Simulation summary

When a chlorine-on-oxygen substitution in sapphire (Al$_2$O$_3$) (M$_{tot}$ = 1 μ_B at q = 0, M$_{tot}$ = 0 μ_B at q = -1) is calculated with r2SCAN (remark: one charge is never the lowest (negative U)), the mass-weighted lattice relaxation ΔQ between the 0 and -1 charge states is 1.79 amu^½ Å and the maximum ionic displacement between the 0 and -1 charge states is 0.18 angstrom.